First-principles data

PBEsol gives IrRh2 (P-3m1) a mean atomic volume of 13.7 Å³ per atom.
SevenNet-0 (machine-learned potential) predicts that TaNb3 (P4/nmm) has a mean atomic volume of 18.3 Å³ per atom.
HSE06 predicts that MgRh2 (Fd-3m) has a mean atomic volume of 15.6 Å³ per atom.
r2SCAN gives Ti$_3$N (P6$_3$22, No. 182) a mean atomic volume of 13.8 Å³ per atom.